Calculated properties

| formula | functional | remark | high-frequency dielectric constant ε∞ | static dielectric constant |
|---|---|---|---|---|
| melt-quenched amorphous Al–Si–Mg–O (24.5 at.% Al, 11.1 at.% Si, 2.7 at.% Mg and 61.7 at.% O) | r2SCAN+rVV10 | a learned potential made the glass | 2.64 | 7.75 |
| amorphous Al48Hf42Si5Zr5 oxynitride with 33% N | r2SCAN+rVV10 | a learned potential made the glass | 4.26 | 14.8 |
| melt-quenched amorphous GeAsSbSe (atomic ratio Ge:As:Sb:Se = 26:5:13:56) | r2SCAN+rVV10 | a learned potential made the glass | 9.44 | 16.8 |
| melt-quenched amorphous AsTeSe (atomic ratio As:Te:Se = 40:33:27) | r2SCAN+rVV10 | a learned potential made the glass | 12.1 | 19.5 |
| melt-quenched amorphous GeSbTeSe (atomic ratio Ge:Sb:Te:Se = 22:20:33:25) | r2SCAN+rVV10 | a learned potential made the glass | 14.9 | 34.6 |
| amorphous Al64Zn36 oxide | r2SCAN+rVV10 | a learned potential made the glass | 3.05 | 9.32 |
| amorphous Si57Ba25Al12B6 oxynitride with 57% N | r2SCAN+rVV10 | a learned potential made the glass | 3.35 | 9.84 |
| melt-quenched amorphous Ge–Bi–Al–O (25.8 at.% Ge, 7 at.% Bi, 2.1 at.% Al and 65.2 at.% O) | r2SCAN+rVV10 | a learned potential made the glass | 3.09 | 8.76 |
| melt-quenched amorphous Al28.4B11.6O60 | r2SCAN+rVV10 | a learned potential made the glass | 2.70 | 7.34 |
| melt-quenched amorphous AsTeSe (atomic ratio As:Te:Se = 26:33:41) | r2SCAN+rVV10 | a learned potential made the glass | 11.9 | 22.9 |
| melt-quenched amorphous Al–Y–O–N (23.3 at.% Al, 20.6 at.% Y, 36.4 at.% O and 19.6 at.% N) | r2SCAN+rVV10 | a learned potential made the glass | 4.05 | 15.6 |
| melt-quenched amorphous Hf–Ba–Ti–O (18.5 at.% Hf, 15.4 at.% Ba, 4.6 at.% Ti and 61.5 at.% O) | r2SCAN+rVV10 | a learned potential made the glass | 3.81 | 16.5 |
| amorphous N55Si45 at 3.016 g/cm³ | r2SCAN+rVV10 | a learned potential made the glass | 5.01 | 9.96 |
| melt-quenched amorphous Zn–Sn–Ga–O (34.4 at.% Zn, 8.1 at.% Sn, 2.7 at.% Ga and 54.8 at.% O) | r2SCAN+rVV10 | a learned potential made the glass | 4.23 | 13.7 |
| melt-quenched amorphous Sn–Zn–W–O (20.1 at.% Sn, 9.4 at.% Zn, 5.2 at.% W and 65.3 at.% O) | r2SCAN+rVV10 | a learned potential made the glass | 4.23 | 15.4 |
| melt-quenched amorphous AsSe (atomic ratio As:Se = 15:85) | r2SCAN+rVV10 | a learned potential made the glass | 7.71 | 10.5 |